DFT (r2SCAN) predicts that Sb replacing Al in PdAl2 (Fm-3m) (substitution level 1/32) has a unit cell dimension a of 5.921 Å, an avg. dopant–NN distance (4 neighbors) of 2.636 Å and a change in cell volume per atom of 0.954 %.
optPBE-vdW gives P replacing S (site 1 of 7) in ordered TaSnS3.5Se0.5 (P3m1) (substitution level 1/28) a near-Fermi-level density of states (DOS, window half-width ≈ 0.4 eV) of 0.355 states/eV per atom.
DFT-PBEsol predicts that Zn substituting for Cu in spinel GeCu2O4 (I41/amd) (1 in 8) (remark: not the ground state; doubtful: it relaxed to a cell whose proportions differ from the given one's by over 8%) has a near-Fermi-level density of states (DOS, window half-width ≈ 0.4 eV) of 0.240 states/eV per atom, a degree of spin polarisation around E_F of -5.07 %, a net spin magnetization integrated over the cell of 6.473 μ_B and a largest on-site spin moment of 0.613 μ_B.
rev-vdW-DF2 gives Sn2PtSe6 (C2/m) (remark: doubtful: the gap is so narrow that the bands may be crossed or inverted) a calculated band-gap energy of 0.03 eV.